Simulation summary

1. CrN [No. 139], Ti on the Cr site, substituted fraction x = 1/16: r²SCAN (remark: doubtful: the moment doesn't fit the electron count, so bands are partly filled on this k-mesh) net spin magnetization integrated over the cell 3.194 μB, largest local magnetic moment (spin contribution) 2.503 μB
2. Ba₃SrNb₂O₉ [No. 164], Si on the O site (6-fold site), substituted fraction x = 1/18: PBEsol (remark: doubtful: the moment doesn't fit the electron count, so bands are partly filled on this k-mesh) net spin magnetization integrated over the cell 0.625 μB, largest local magnetic moment (spin contribution) 0.237 μB
3. HfO₂ [No. 29], In on the Hf site, substituted fraction x = 1/8: LDA net spin magnetization integrated over the cell 0.980 μB, largest local magnetic moment (spin contribution) 0.135 μB
4. Al₃PAs₂ [No. 6], neutral vacant As site (site 3 of 4), 48-atom supercell: optB86b-vdW net spin magnetization integrated over the cell 0.998 μB, largest local magnetic moment (spin contribution) 0.085 μB
5. In₅NP₄ [No. 8], neutral vacant P site (site 3 of 4), 30-atom supercell: optPBE-vdW (remark: doubtful: the moment doesn't fit the electron count, so bands are partly filled on this k-mesh) net spin magnetization integrated over the cell 0.540 μB, largest local magnetic moment (spin contribution) 0.037 μB
6. RhPdNiAl [No. 216], Zn on the Ni site, substituted fraction x = 1/8: PBEsol (remark: doubtful) net spin magnetization integrated over the cell 5.163 μB
7. LuAlNb₂O₈ [No. 1], neutral vacant Nb site (5-fold site), 36-atom supercell: MGGAC net spin magnetization integrated over the cell 5.005 μB, largest local magnetic moment (spin contribution) 1.261 μB
8. RbAsO₂ [No. 57], neutral vacant As site, 32-atom supercell: r²SCAN net spin magnetization integrated over the cell 1 μB, largest local magnetic moment (spin contribution) 0.431 μB
9. UWB₄ [No. 65], Hf on the U site, substituted fraction x = 1/4: PBEsol (remark: doubtful) net spin magnetization integrated over the cell 0.002 μB, largest local magnetic moment (spin contribution) 0.001 μB
10. LaAgO [No. 129], Mn on the Ag site, substituted fraction x = 1/8: r²SCAN (remark: doubtful: the moment doesn't fit the electron count, so bands are partly filled on this k-mesh) net spin magnetization integrated over the cell 5.332 μB, largest local magnetic moment (spin contribution) 4.611 μB
11. In₆AlP₅Sb₂ [No. 160], neutral vacant P site (site 5 of 5), 42-atom supercell: r²SCAN (remark: doubtful) net spin magnetization integrated over the cell 0.375 μB, largest local magnetic moment (spin contribution) 0.026 μB
12. beta-SO₃, Pt on the S site, 12.5% Pt doping: mTASK net spin magnetization integrated over the cell 1.997 μB, largest local magnetic moment (spin contribution) 0.642 μB
13. Hg₂PCl₂ [No. 12], Cu on the Hg site (next to 1 Cl and 1 P), substituted fraction x = 1/12: PBEsol net spin magnetization integrated over the cell 1 μB, largest local magnetic moment (spin contribution) 0.378 μB
14. half-Heusler TiPtGe [F-43m], Ir substituting for Ge, 1 in 8: vdW-DF2 (remark: doubtful: the moment doesn't fit the electron count, so bands are partly filled on this k-mesh) net spin magnetization integrated over the cell 0.555 μB, largest local magnetic moment (spin contribution) 0.236 μB
15. Cu4MnSe4 [I-42m], neutral Mn vacancy, 36-atom cell: HISS net spin magnetization integrated over the cell 7.245 μB, largest local magnetic moment (spin contribution) 4.273 μB
16. alpha-Si₃N₄, Ag on the Si site (site 1 of 2), substituted fraction x = 1/24: LDA net spin magnetization integrated over the cell 1.001 μB, largest local magnetic moment (spin contribution) 0.225 μB
17. Ti₃Ni₄As₄ [No. 121], Sn on the As site (site 2 of 2), substituted fraction x = 1/12: r2SCAN+rVV10 net spin magnetization integrated over the cell 1 μB, largest local magnetic moment (spin contribution) 0.195 μB
18. K2LiGaAs2 [Cmce], Zn substituting for Ga, 1 in 4: LDA (remark: doubtful) net spin magnetization integrated over the cell 0.001 μB, largest local magnetic moment (spin contribution) 0.000 μB
19. Mg3HgZn2Te6 [P3m1], neutral Zn vacancy (site 2 of 2), 36-atom cell: r²SCAN (remark: doubtful: the moment doesn't fit the electron count, so bands are partly filled on this k-mesh) net spin magnetization integrated over the cell 1.556 μB, largest local magnetic moment (spin contribution) 0.280 μB
20. LaYO3 [P6/mmm], N substituting for O, 1 in 18: r²SCAN net spin magnetization integrated over the cell 1 μB
21. K₃MoO₃F₃ [No. 146], Ta on the Mo site, 25% Ta doping: PBEsol net spin magnetization integrated over the cell 1 μB, largest local magnetic moment (spin contribution) 0.308 μB
22. Nb₂Si₂₅C₂₇ [No. 119], dopant pair: middle: PBEsol (remark: doubtful: the moment doesn't fit the electron count, so bands are partly filled on this k-mesh) net spin magnetization integrated over the cell 0.518 μB, largest local magnetic moment (spin contribution) 0.101 μB
23. CsLi₂Br₃ [No. 115], Se on the Br site (4-fold site), substituted fraction x = 1/24: r2SCAN+rVV10 net spin magnetization integrated over the cell 1 μB, largest local magnetic moment (spin contribution) 0.576 μB
24. AlBN₂ [No. 156], Ge on the B site, substituted fraction x = 1/9: r²SCAN net spin magnetization integrated over the cell 0.999 μB, largest local magnetic moment (spin contribution) 0.194 μB